{"formula": "cluster of 6 W atoms on the clean Ti termination of TiN(111)", "case": "lowest total energy among the structures sampled, no cluster-surface reaction", "xc": "PBEsol", "remark": "the same calculation in r2SCAN+rVV10 missed its lab check; a larger cell may hold a lower, longer shape; the slab's magnetism may be an artefact", "energy per atom relative to the bulk metal [eV]": 1.45, "binding energy per atom against free atoms (positive if bound) [eV]": 7.69, "energy to split into adsorbed clusters of 4 and 2 atoms [eV]": 1.48, "energy to split into adsorbed clusters of 3 and 3 atoms [eV]": 1.87}
{"formula": "cluster of 6 Ru atoms on the bare monoclinic HfO₂(-111) surface", "case": "lowest total energy among the structures sampled, no cluster-surface reaction", "xc": "r2SCAN+rVV10", "remark": "this method missed its lab check; the program warned about an electronic state", "energy per atom relative to the bulk metal [eV]": 2.33, "binding energy per atom against free atoms (positive if bound) [eV]": 4.34, "energy to split into adsorbed clusters of 4 and 2 atoms [eV]": 3.19, "energy to split into adsorbed clusters of 3 and 3 atoms [eV]": 3.68}
{"formula": "W6 on S-deficient monolayer MoS₂ (freestanding, one S vacancy per 16 top S sites)", "case": "lowest total energy among the structures sampled, no cluster-surface reaction", "xc": "PBEsol", "remark": "the same calculation in r2SCAN+rVV10 missed its lab check", "energy per atom relative to the bulk metal [eV]": 2.67, "binding energy per atom against free atoms (positive if bound) [eV]": 6.47}
{"formula": "3-atom Rh cluster adsorbed on F-passivated Si(100)-2×1, one F bonded to every dimer atom", "case": "best structure found, including reacted configurations", "xc": "rev-vdW-DF2", "remark": "the same calculation in r2SCAN+rVV10 missed its lab check; may include a change of the surface itself; an atom lies within the surface; it reacts with the surface, and a lower structure may well be missing", "energy per atom relative to the bulk metal [eV]": 0.48, "binding energy per atom against free atoms (positive if bound) [eV]": 5.63}